Simulation summary

DFT (PBEsol) gives La₃Cu₂Sn₄ intermetallic (space group C2/m) ((100) biaxial strain, ε = -1%) an atomic volume of 25.3 Å³/atom.
HSE06+D3 predicts that ordered Hf₀.₈Ti₀.₂S₀.₂Se₁.₈ (space group Cm) has a mean bond length between the Ti site and its 6 nearest neighbours of 2.531 angstrom.
SevenNet-0 (machine-learned potential) predicts that CsHF₂ (space group P6₃/mmc) has an atomic volume of 24.3 Å³/atom.
DFT (PBEsol) predicts that strontium copper fluoride (SrCuF₆) (space group R3̄m) has an E_f of -2.14 eV per atom.
r2SCAN meta-GGA predicts that PtNi intermetallic (space group R3̄m) (antiferromagnetic order between adjacent (101̄1) planes) (remark: doubtful: it includes the strain energy of another functional's geometry) has a total energy relative to the FM-initialised calculation of 130.6 meV per Ni atom.
DFT (PBEsol) predicts that In6N4PAs (space group P3m1) (+2% biaxial strain in the (0001) plane) has a ⟨σ_∥⟩ (tension positive) of 3.175 GPa.
HSE06 hybrid DFT gives Si₂C₃ (space group C2/m) (uniaxial strain ∥ [100]: +2%, transverse dimensions constant) a theoretical bandgap energy of 1.97 eV.
r2SCAN meta-GGA gives mercury iridium fluoride (HgIrF₆) (space group R3̄) (remark: doubtful) an E_f of -1.65 eV per atom.
DFT-LDA predicts that CO₂ (space group P4₂/mnm) (relaxed from P42/mnm) (remark: doubtful: it includes the strain energy of another functional's geometry) has an E_f of -1.41 eV per atom.
PET-OMat-S (machine-learned potential) gives ordered Mo₀.₅W₀.₅FeAs₂ (space group Pm) (remark: without LO-TO splitting) a highest phonon wavenumber at q = 0 (without LO–TO splitting) of 293 cm-1.
MACE-MPA-0 (machine-learned potential) predicts that Mg₃Y₃PtAuAl (space group P6̄) has an atomic volume of 22.8 Å³/atom.
r2SCAN-L gives barium nickel fluoride (BaNiF₆) (space group R3̄m) ((0001) biaxial strain, ε = +4.5%) an orientationally averaged effective hole mass (harmonic average) of 6.034 m0, an energy difference ΔE with respect to the unstrained lattice of 13.90 meV per atom and a ⟨σ_∥⟩ (tension positive) of 3.735 GPa.